Computed values

r²SCAN+rVV10 predicts that a free-standing (011) slab of polar orthorhombic (Pca21) HfO2 with 12 cation layers (polar axis c, with 1 × (OH⁻ added on the positive face and H⁺ added on the negative face) per 37 Å² cell) (remark: the same calculation in HSE06 missed its lab check; sensitive to the arrangement of H; the k-mesh can miss a band edge) has a depth of the bulk valence band maximum below the vacuum level of the positive polar face of 7.58 eV and an ionization energy from the bulk VBM at the negative polar surface of 6.09 eV.
HSE06 on r²SCAN+rVV10 geometries gives a free-standing rock-salt (Fm-3m) MgO(100) slab with 5 cation layers (bare) (remark: not checked against measurements; the k-mesh can miss a band edge) an average ionization potential of the two surfaces of 6.10 eV, an electron affinity averaged over both surfaces of 1.10 eV and a calculated band-gap energy (counting any surface states) of 4.99 eV.
r²SCAN+rVV10 predicts that an isolated slab with 5 metal-atom layers built from bulk P21/c ZrO2 in the (111) orientation (with 1 HF taken up on each face per 49 Å² cell) (remark: the same calculation in HSE06 missed its lab check; sensitive to the arrangement of H; the k-mesh can miss a band edge) has a mean bulk-based ionization potential (IP) of the top and bottom surfaces of 7.65 eV.
one-shot HSE06 on r²SCAN+rVV10 orbitals and geometries predicts that an isolated slab with 8 metal-atom layers built from bulk P21/c Hf0.5Zr0.5O2 in the (-101) orientation (Hf and Zr in alternate planes, with 1 NH3 taken up on each face per 35 Å² cell) (remark: not checked against measurements; sensitive to the arrangement of H; the k-mesh can miss a band edge) has an average ionization potential of the two surfaces of 5.16 eV.
r²SCAN+rVV10 gives a free-standing (112)-oriented anatase TiO2 film (I41/amd, 6 cation layers thick) (with 1 HCl taken up on each face per 29 Å² cell) (remark: the same calculation in HSE06 missed its lab check; sensitive to the arrangement of H; the k-mesh can miss a band edge) a mean bulk-based ionization potential (IP) of the top and bottom surfaces of 8.71 eV.
one-shot HSE06 on r²SCAN+rVV10 orbitals and geometries predicts that a freestanding (11-20)-oriented film of wurtzite ZnO (P63mc, 10 cation layers thick) (with 1 H2O taken up on each face per 29 Å² cell) (remark: this method missed its lab check; sensitive to the arrangement of H; the k-mesh can miss a band edge) has a mean bulk-based ionization potential (IP) of the top and bottom surfaces of 7.40 eV.
r²SCAN+rVV10 predicts that a freestanding 6-cation-layer (-201) slab cleaved from bulk C2/m β-Ga2O3 (indexed on a 12.2 × 3.0 × 5.8 Å cell, 2×1 cell, with 4 HF taken up on each face per 45 Å² cell) (remark: not checked against measurements; sensitive to the arrangement of H; the k-mesh can miss a band edge) has an average ionization potential of the two surfaces of 6.86 eV, an electron affinity averaged over both surfaces of 3.58 eV and a calculated band-gap energy (counting any surface states) of 3.27 eV.
one-shot HSE06 on r²SCAN+rVV10 orbitals and geometries predicts that an unsupported ultrathin film of rutile-phase SnO2 (P42/mnm) consisting of 6 cation planes parallel to (101) (with 1 NH3 taken up on each face per 27 Å² cell) (remark: this method missed its lab check; sensitive to the arrangement of H; the k-mesh can miss a band edge) has a mean bulk-based ionization potential (IP) of the top and bottom surfaces of 6.19 eV.
r²SCAN+rVV10 predicts that a free-standing (110) film of 4 cation layers cut from rutile (P42/mnm) GeO2 (2×1 cell, with 2 H2O taken up on each face per 36 Å² cell) (remark: the same calculation in HSE06 missed its lab check; sensitive to the arrangement of H; the k-mesh can miss a band edge) has a mean bulk-based ionization potential (IP) of the top and bottom surfaces of 6.99 eV.